InGa3As3Bi (R3m) by DFT-r2SCAN -> ΔE_f -0.24 eV per atom
InZnSiN3 (Cc) by PET-OMAD-S (machine-learned potential) -> G_Hill 84.89 GPa, VRH Young's modulus 218.5 GPa, Voigt-Reuss-Hill Poisson ratio ν_VRH 0.287, polycrystalline longitudinal elastic wave velocity v_l 6.960 km s⁻¹, aggregate shear-wave velocity V_S 3.804 km s⁻¹, Debye temperature from elastic constants 554.6 K